Simulation summary

r2SCAN+rVV10 predicts that orthorhombic SnSiGe2 [No. 44] (remark: doubtful: it includes the strain energy of another functional's geometry) has a formation energy of 0.1 eV/atom.